Simulation summary

Task: estimate the PBEsol ΔSCF on r2SCAN+rVV10 geometries result for a C atom (in CH3In; bonded to 3 H and In) of reacted InMe3 (split into CH3In (on Mo) and 2 × CH3 (on Mo)) on bare Mo(110) (coverage 0.89 per nm²) (remark: not checked against measurements; other products may be lower; a charge-transfer final state, so the main line may lie higher).
Answer: work-function-corrected C 1s BE shift (adsorbate-free surface Φ added) relative to C coordinated to 3 H and one In in trimethylindium (TMI) vapor -1.07 eV

Q: What does RPBE ΔSCF on r2SCAN+rVV10 geometries give for a C atom (in C9H15Pt; bonded to 2 H and C, and to Ir of the surface) of the adsorbed product of the step Pt(MeCp)Me3 → C9H15Pt* + H* (Pt(MeCp)Me3 dissociates at a C-H bond of the ring's methyl) on adsorbate-free Ir(111) (θ = 0.98 nm⁻²) (remark: not checked against measurements; the product may have lower forms)?
A: The core-level C 1s binding-energy shift (relative to C bonded to 3 H and C in gaseous Pt(MeCp)Me3, after adding the adsorbate-free surface's work function) is -1.56 eV.